| Compound | Symmetry | Case | expt. | Method | Result |
|---|---|---|---|---|---|
| B3 In1 P4 | P$\bar{4}$3m, No. 215 | - | - | PET-MAD-S 1.6 (machine-learned potential) | bulk modulus B$_{0}$ 130 GPa |
| Cd1 S2 Se1 Zn2 | I$\bar{4}$m2, No. 119 | -1% uniaxial strain along [100] | - | hybrid DFT (HSE06) | computed band gap E$_{g}$ 2.46 eV |
| ZrSiC2 | R3m | - | - | DFT (PBE) | D$_{calc}$ 4.426 g/cm^3; nearest-neighbor distance averaged over all atoms 1.982 Å; lattice constant a 3.313 Å; mean distance d$_{avg}$ of the 4 nearest atoms from the Zr site 2.158 Å |
| SnS2 | I-42d | +2.4% biaxial strain in the (001) plane | unstrained SnS2 (P-3m1): electronic permittivity 7.6 (in the basal plane, infrared reflectivity) | DFT (r2SCAN) | softest optical mode frequency at q = 0 (negative if unstable) 75.50 cm^-1; direction-averaged optical dielectric constant 4.922 |
| ordered Ge$_{0.5}$Sn$_{0.5}$Pb$_{2}$C$_{2}$ | Imm2, No. 44 | - | - | DFT (PBEsol) | D$_{calc}$ 8.772 g/cm^3; nearest-neighbor distance averaged over all atoms 2.317 Å; lattice constant a 3.758 Å; b-axis length 3.767 Å; lattice parameter c 28.57 Å; average distance from the Pb site to its first coordination shell 2.303 Å |
| Pb$_{3}$SnZr$_{2}$O$_{9}$ (lead tin zirconium oxide) | Cmmm, No. 65 | - | - | DFT (PBE) | computed band gap E$_{g}$ 2.59 eV |
| AuBe5-type ZrNi$_{5}$ | F$\bar{4}$3m, No. 216 | - | - | DFT (PBE) | mean atomic volume 12.6 Å^3/atom |
| 2H-Si$_{0.5}$Ge$_{0.5}$ | - | - | - | RPBE | Hill shear modulus 52.70 GPa; Hill Young's modulus E$_{H}$ 125.8 GPa; energy relative to zinc blende 16.71 meV/atom |
| Pb2BiTaO6 | Amm2 | - | - | r2SCAN+rVV10 | directional harmonic mean hole mass ⟨1/m$_{h}$*⟩⁻¹ 0.619 mₑ |
| In2 N1 P1 | P$\bar{4}$m2, No. 115 | - | - | DFT (r2SCAN) | softest optical mode frequency at q = 0 (negative if unstable) 89.44 cm^-1 |
| Re1 Se1 Te3 W1 | P3m1, No. 156 | - | - | DFT-LDA | density of electronic states g(E) within roughly 0.2 eV on either side of the Fermi level 0.552 states/eV per atom |
| Li2Pt | P6/mmm | - | - | DFT (PBEsol) | bulk modulus B$_{0}$ 73 GPa |
| ordered BaZr$_{0.5}$Ti$_{0.5}$O$_{3}$ | P4/mmm, No. 123 | +2% biaxial strain in the (100) plane, other dimensions held | - | DFT (PBEsol) | nearest-neighbor distance averaged over all atoms 2.199 Å; d$_{min}$(Ba–first shell) 2.878 Å; largest Ba–ligand distance in the first coordination shell 2.937 Å |
| Sr$_{2}$ScNbO$_{6}$ (strontium scandium niobium oxide) | Amm2, No. 38 | - | - | DFT-LDA | mean atomic volume 12.9 Å^3/atom |
| InAlO$_{3}$ (indium aluminum oxide) | R32, No. 155 | - | - | DFT-LDA | mean atomic volume 10.3 Å^3/atom |
| NaFeO$_{2}$ (sodium iron oxide) | R$\bar{3}$m, No. 166 | -0.8% uniaxial strain along [0001] | unstrained NaFeO2 (β, Pna21): ordered moment 4.2 μB (for Fe, 290 K) | DFT (PBEsol) | density of electronic states g(E) within roughly 0.2 eV on either side of the Fermi level 0.796 states/eV per atom; mean magnitude of the group velocity on the Fermi surface 0.546 10⁵ m/s; spin polarization near the Fermi level -100 %; maximum spin magnetic moment on a single atom 0.931 Bohr magnetons |